Calculated properties

CH2C(OH)CHCO* → CH2C(O)CHCO* + H* on Ni(111) | optB88-vdW//rev-vdW-DF2 (remark: not checked against measurements) | reaction energy relative to isolated adsorbed species, without coadsorbate interactions: -0.32 eV
the reaction Si(CH3)(OC(CF3)(CHC(CF3)(O)))* → SiOC(CF3)(CHC(CF3)(O))* + CH3* on Ru(0001) | optB88-vdW//rev-vdW-DF2 (remark: not checked against measurements) | reaction energy relative to isolated adsorbed species, without coadsorbate interactions: 0.42 eV
reaction AlCpI2* → AlI2* + (Cp)* on Al-terminated θ-CuAl2(001) | rev-vdW-DF2 (remark: this method puts whole depositions too far uphill; an adsorbate has partly split) | reaction energy relative to isolated adsorbed species, without coadsorbate interactions: -0.05 eV
Pt(111) with a terrace Cl coverage of 3.7 nm⁻², etch step *PtCl2 + *Cl → PtCl3(g) (the Pt is an adatom, and takes Cl from the terrace), surface unit cell of 1.07 nm² | RPBE//r2SCAN+rVV10 (remark: not checked against measurements; its electronic state is in doubt) | reaction energy with the products still adsorbed: -0.45 eV | reaction energy, final state the adsorbed product in its most stable form found: -0.53 eV
the reaction Ti(CH3)* → Ti* + CH3* on Si-terminated C54-TiSi2(111) | r2SCAN+rVV10//rev-vdW-DF2 (remark: this method puts whole depositions too far uphill) | reaction energy relative to isolated adsorbed species, without coadsorbate interactions: 0.06 eV
CHC(ads) → CH(ads) + C(ads) on Si-terminated Mo5Si3(110) | r2SCAN+rVV10//rev-vdW-DF2 (remark: not checked against measurements) | reaction energy relative to isolated adsorbed species, without coadsorbate interactions: 0.24 eV
Rh(C2H5)(CO)2* + H* -> Rh(CO)2* + C2H6* on Rh (111) | RPBE//rev-vdW-DF2 (remark: this method puts whole depositions too far uphill) | reaction energy relative to isolated adsorbed species, without coadsorbate interactions: -0.14 eV
α-cristobalite SiO2(101) with a single-silanol density of 4.9 nm⁻², reaction O-AlMe2* + OH → O-AlMe(OH)* + Me (ligand's substitution by a radical; following O-H* + AlMe3 → O-AlMe2* + CH4; the grafted Al is bonded to one O and one OH of the surface), 1.63 nm² surface cell | HSE06-D3(BJ)//r2SCAN+rVV10 (remark: not checked against measurements) | reaction energy from separated reactants to separated products: -2.17 eV | energy of the separated products relative to the separated reactants for the best site identified: -2.29 eV | reaction energy from isolated reactants to adsorbed products (before desorption): -2.37 eV | desorption energy E_des of the gaseous product: 0.21 eV